DFT results

* m-zirconium(IV) oxide, oxygen self-interstitial neighboring an oxygen self-interstitial ($\mathrm{O_{i}}$–$\mathrm{O_{i}}$), charge +1, spin 1/2, about C1 symmetry, nucleus: Zr with 8 O at 2.10 to 2.28 Å, 2.22 Å from the atom with the most spin: PBEsol on HSE06 geometries (remark: the isotropic part is numerically unsure by about 3 MHz; the isotropic part lacks core polarization) isotropic ⁹¹Zr hyperfine coupling a 6.28 MHz
* ordered Hf$_{0.5}$Zr$_{0.5}$O$_{2}$ (space group Pc, #7), oxygen monovacancy neighboring a hydrogen interstitial defect ($\mathrm{V_{O}}$–$\mathrm{H_{i}}$), polar orthorhombic phase, Hf and Zr in alternate (001) planes, charge -2, spin 1/2, on the O site with 1 Hf and 2 Zr at a mean 2.11 Å, about C1 symmetry, nucleus: Zr with 1 H at 1.99 Å and 6 O at 2.12 to 2.48 Å, with the most spin: DD-PBE0 on HSE06 geometries (remark: hardly checked against measurements for such a metal; much of the isotropic part may be the PAW potential's error; the isotropic part is numerically unsure by about 3 MHz; the orbital term is left out, and may be large; the isotropic part lacks core polarization) isotropic ⁹¹Zr hyperfine coupling a -48.5 MHz